According to r2SCAN, TiB on Ga2AsSb(110) has an interfacial energy of 1.36 J/m^2. At the HSE06 with spin–orbit coupling level, InP/In0.25Al0.125Ga0.625As on InP(110) shows a conduction band lineup (In0.25Al0.125Ga0.625As measured from InP) of -0.188 eV, a valence band lineup (InP measured from In0.25Al0.125Ga0.625As) of -0.455 eV, a calculated bandgap of InP of 1.384 eV and a calculated bandgap of In0.25Al0.125Ga0.625As of 0.741 eV. At the r2SCAN level, an amorphous Hf0.8Mg0.2O1.8/molybdenum diselenide monolayer gate stack (remark: a learned potential made the glass; this method failed its lab check) shows a mass density of the insulator of 8.253 g/cm³ and a relative permittivity of the insulating film at optical frequencies of 3.931. According to r2SCAN, scandium trialuminide on an aluminum nitride (000-1) substrate has an interfacial energy of 1.87 J/m^2. At the r2SCAN with HSE06 band edges level, La3Ti in contact with amorphous alumina (remark: a learned potential made the glass; doubtful) shows an E_F − E_v at the interface of 4.954 eV. According to r2SCAN+rVV10, hexagonal aluminum nitride (11-20) with a monoclinic Ta2Se3(10-1) overlayer has a minimum interfacial distance of 2.73 Å and an interface dipole of -0.09 eV. According to r2SCAN+rVV10, rhombohedral sodium bifluoride (11-20) with a tetragonal magnesium fluoride (100) overlayer has an interfacial work of separation of 0.58 J/m^2, a minimum interfacial distance of 1.93 Å and an interface dipole of 1.92 eV. At the HSE06 with spin–orbit coupling level, the interface of germanium with Hg0.5Zn0.5S, (110) orientation, at the in-plane lattice constant of GaAs shows a valence band lineup (Ge measured from Hg0.5Zn0.5S) of 1.488 eV, a calculated bandgap of Ge of 0.711 eV and a calculated bandgap of Hg0.5Zn0.5S of 1.574 eV. According to HSE06 with spin–orbit coupling, the interface of Al0.4375Ga0.5625N with aluminum nitride, (0001) orientation, at the in-plane lattice constant of Al0.625Ga0.375N has a conduction band lineup (AlN measured from Al0.4375Ga0.5625N) of 0.877 eV, a calculated bandgap of Al0.4375Ga0.5625N of 4.214 eV and a calculated bandgap of AlN of 5.426 eV. According to r2SCAN, Ta2Ni on a Cd2SeTe(110) substrate has an interfacial energy of 1.06 J/m^2. According to HSE06 with spin–orbit coupling, the interface of indium phosphide with In0.8125Ga0.1875As0.5P0.5, (001) orientation, at the in-plane lattice constant of InP has a conduction band lineup (In0.8125Ga0.1875As0.5P0.5 measured from InP) of -0.184 eV, a valence band lineup (InP measured from In0.8125Ga0.1875As0.5P0.5) of -0.262 eV, a calculated bandgap of InP of 1.384 eV and a calculated bandgap of In0.8125Ga0.1875As0.5P0.5 of 0.938 eV. According to HSE06 with spin–orbit coupling, the interface of magnesium selenide with Zn0.875Cd0.125S0.25Te0.75, (001) orientation, at the in-plane lattice constant of InP has a conduction band lineup (Zn0.875Cd0.125S0.25Te0.75 measured from MgSe) of -0.074 eV, a valence band lineup (MgSe measured from Zn0.875Cd0.125S0.25Te0.75) of -1.729 eV, a calculated bandgap of MgSe of 3.524 eV and a calculated bandgap of Zn0.875Cd0.125S0.25Te0.75 of 1.721 eV. According to r2SCAN+rVV10, polar orthorhombic zirconia(100) with a cubic zirconium nitride (100) overlayer (remark: this method failed a lab check: work of separation) has an interfacial work of separation of 2.04 J/m^2. According to r2SCAN+rVV10, cubic barium fluoride (111) with a fcc cobalt(111) overlayer has a minimum interfacial distance of 2.14 Å and an interface dipole of 2.01 eV. At the r2SCAN with HSE06 band edges level, crystalline Ta3Ni in contact with amorphous alumina, interfacial oxygen 4.5 nm⁻² (remark: a learned potential made the glass; doubtful) shows an E_F − E_v at the interface of 4.136 eV. According to r2SCAN+rVV10, cubic silicon(100) with a rhombohedral cadmium cyanamide (01-12) overlayer has an interfacial work of separation of 1.42 J/m^2, a minimum interfacial distance of 1.79 Å and an interface dipole of -1.44 eV.